First-principles data

The removal of one surface atom as SiBr4(g) on partially Br-substituted Si(110):H (one H per top Si atom, 7.2 H nm⁻² exchanged for Br) (cell area 1.25 nm²) was studied in rev-vdW-DF2//r2SCAN+rVV10 (remark: not checked against measurements; a rebuilt layer, which a real surface needn't reach; an upper bound), where its removal energy (at the easiest site found, with any ligands taken from the surface) equals 4.70 eV.